First-principles data

Formula & Case & Method & Remark & Result \\
\hline
amorphous InGaZnO4 of low density (4.75 g/cm³) & In atom (bonded to 5 O; to 6 O without the defect; 2.14 Å from the defect) at an O vacancy (charge 0; the missing O was bonded to 1 In, 2 Ga and 1 Zn; nearest metals Ga at 1.6 Å, In at 2.1 Å, Ga at 2.2 Å, Zn at 2.5 Å and Ga at 2.9 Å) & r2SCAN & such values missed their lab check, which had only other elements; a learned potential made the glass & ¹¹⁵In NQCC (C_Q) -175 MHz; η (EFG) 0.69 \\
amorphous 2:2:1 indium-gallium-zinc oxide & In atom (bonded to 5 O at 2.05 to 2.37 Å), quenched structure 4, no defects & HSE06 on r2SCAN geometries & such values missed their lab check, which had only other elements; a learned potential made the glass; the sign means little, as η is near 1 & ¹¹⁵In NQCC (C_Q) -214 MHz \\
indium zinc oxide (amorphous, 1 In per 2 Zn) & In atom (bonded to 6 O; 3.83 Å from the defect) at an O vacancy holding one H (charge -1; as H on metal; the missing O was bonded to 1 In and 2 Zn; nearest metals Zn at 1.8 Å, Zn at 2.0 Å, In at 2.2 Å, In at 3.2 Å and Zn at 3.3 Å) & LAK on r2SCAN geometries & such values missed their lab check, which had only other elements; a learned potential made the glass; it may ionize in a larger cell; metals trap two of the electrons, and in HSE06 such forms are almost never as stable as charge +1 & ¹¹⁵In NQCC (C_Q) 126 MHz \\
indium gallium oxide (amorphous, 1 In per 1 Ga) & In atom (bonded to 5 O; 2.86 Å from the defect) at interstitial H (charge +1; as a hydroxyl; nearest metals Ga at 2.4 Å, In at 2.7 Å, Ga at 2.8 Å, In at 2.9 Å and In at 3.1 Å) & LAK on r2SCAN geometries & such values missed their lab check, which had only other elements; a learned potential made the glass; includes a lasting rearrangement of the glass & ¹¹⁵In NQCC (C_Q) 306 MHz \\
amorphous 4:2:3 indium-gallium-zinc oxide & In atom (bonded to 5 O and 1 H; to 6 O without the defect; 2.40 Å from the defect) at interstitial H (charge -1; as H on metal; nearest metals Zn at 1.6 Å, In at 1.9 Å, In at 2.4 Å, In at 3.1 Å and In at 3.2 Å) & LAK on r2SCAN geometries & such values missed their lab check, which had only other elements; a learned potential made the glass; usually not the lowest form at this charge; includes a lasting rearrangement of the glass & ¹¹⁵In NQCC (C_Q) -208 MHz \\
amorphous 1:1:2 indium-gallium-zinc oxide & In atom (bonded to 5 O; 3.78 Å from the defect) at an O vacancy (charge +2; the missing O was bonded to 1 In, 1 Ga and 2 Zn; nearest metals Zn at 2.4 Å, In at 2.5 Å, Zn at 2.7 Å, Zn at 2.9 Å and Ga at 3.0 Å) & LAK on r2SCAN geometries & such values missed their lab check, which had only other elements; a learned potential made the glass; includes a lasting rearrangement of the glass; the sign means little, as η is near 1 & ¹¹⁵In NQCC (C_Q) 336 MHz \\
amorphous 10:1:1 indium-gallium-zinc oxide & In atom (bonded to 5 O; 2.98 Å from the defect) at an O vacancy (charge 0; the missing O was bonded to 3 In; nearest metals In at 1.5 Å, In at 1.9 Å, In at 2.6 Å, In at 3.0 Å and In at 3.5 Å) & r2SCAN & such values missed their lab check, which had only other elements; a learned potential made the glass & ¹¹⁵In NQCC (C_Q) 232 MHz; η (EFG) 0.32 \\
amorphous In-Ga-Zn oxide (In:Ga:Zn = 3:1:2) & In atom (bonded to 6 O; 3.29 Å from the defect) at an O vacancy (charge 0; the missing O was bonded to 2 In and 1 Ga; nearest metals In at 1.7 Å, In at 1.9 Å, Ga at 2.3 Å, In at 3.3 Å and In at 3.7 Å) & r2SCAN & such values missed their lab check, which had only other elements; a learned potential made the glass; it may ionize in a larger cell & ¹¹⁵In NQCC (C_Q) -117 MHz; η (EFG) 0.44 \\